DFT (PBEsol) run on aluminum in Fm3̄m, cubic, random distribution of Re on the Al sublattice, N_defects/N_sites = 12.0/100 finished: RMS atomic displacement from lattice sites = 0.13 Å, largest principal lattice strain in any cell vs. the perfect crystal at the same volume (±2 points) = 0.7 %
DFT (PBEsol) run on tantalum metal in Im3̄m, cubic, random distribution of I on the Ta sublattice, N_defects/N_sites = 3.0/100 finished: RMS atomic displacement from lattice sites = 0.05 Å, largest principal lattice strain in any cell vs. the perfect crystal at the same volume (±2 points) = 0.3 %
DFT (PBEsol) run on metallic rhodium in Fm3̄m, cubic, random distribution of Ti on the Rh sublattice, N_defects/N_sites = 5.8/100 finished: RMS atomic displacement from lattice sites = 0.03 Å, largest principal lattice strain in any cell vs. the perfect crystal at the same volume (±2 points) = 0.1 %
DFT (PBEsol) run on copper in Fm3̄m, cubic, random distribution of Ru on the Cu sublattice, N_defects/N_sites = 5.8/100 finished: RMS atomic displacement from lattice sites = 0.03 Å, largest principal lattice strain in any cell vs. the perfect crystal at the same volume (±2 points) = 0.3 %